Within rev-vdW-DF2, the surface reaction CH$_3$C(C)C(CH$_2$)CH$_3$_ads → CH$_3$C(C)C(CH)CH$_3$_ads + H_ads on single-crystal Ru(0001) is found to have a r(C···H) of the scissile bond in the transition structure of 1.49 Å, an absolute value of the transition-state imaginary frequency, frozen slab of 789 cm^-1, a Bader charge on the adsorbate in the transition state (net) of -0.77 e and a ZPE(TS) − ZPE(reactant state) of -0.12 eV.
Within rev-vdW-DF2, the surface reaction CH$_2$C(O)CC(CH)O_ads → CH$_2$C(O)CC(C)O_ads + H_ads on single-crystal Mo(110) is found to have a r(C···H) of the scissile bond in the transition structure of 1.52 Å, an absolute value of the transition-state imaginary frequency, frozen slab of 1083 cm^-1, a Bader charge on the adsorbate in the transition state (net) of -2.73 e and a ZPE(TS) − ZPE(reactant state) of -0.09 eV.
Within rev-vdW-DF2, cyclo[C(C)CHCHCHCH]* + * → cyclo[C(C)CCHCHCH]* + H* over Rh(111) is found to have a r(C···H) of the scissile bond in the transition structure of 1.63 Å, an absolute value of the transition-state imaginary frequency, frozen slab of 787 cm^-1, a Bader charge on the adsorbate in the transition state (net) of -0.49 e and a ZPE(TS) − ZPE(reactant state) of -0.16 eV.